DFT results

| crystal | symmetry | system | theory | result |
|---|---|---|---|---|
| Ba4ZrTa3O12 | R-3m | - | r2SCAN | volume per atom 14.8 Å3/atom |
| cubic Pt₃Al | - | Pd dopant on a Pt site, on 1 of 24 sublattice sites | HSE06 | substitution energy 0.17 eV |
| tetragonal SiS₂ | I4̄2d, No. 122 | Pd dopant on a Si site, on 1 of 8 sublattice sites | PBEsol | theoretical largest gap near E_F 1.549 eV; theoretical electronic gap between occupied and empty levels 0.103 eV |
| Mg2LaSnGe | I4mm | (100) surface, 13.2 Å film | LDA | near-Fermi-level density of states (DOS, window half-width ≈ 0.2 eV) 0.622 states/eV per atom |
| Ag3 Au2 Mg2 | C2/m, No. 12 | - | MACE-MPA-0 (machine-learned potential) | formation enthalpy -0.30 eV atom⁻¹ |
| Ca2Rh3As | R-3m | neutral As vacancy, 24-atom cell | r2SCAN | mean radial displacement of the defect's first coordination shell (positive outward) 0.052 Å; maximum host-atom displacement 0.131 Å |
| PtFeO2 | R-3m | (11-20) surface, 5.6 Å film | WC | near-Fermi-level density of states (DOS, window half-width ≈ 0.2 eV) 1.004 states/eV per atom; spin polarization near E_F -14.45 %; maximum spin magnetic moment on a single atom 3.445 Bohr magnetons |
| Ni3 Si1 | Pm3̄m, No. 221 | Re dopant on a Si site, x_Re = 25% | LAK | near-Fermi-level density of states (DOS, window half-width ≈ 0.4 eV) 0.820 states/eV per atom |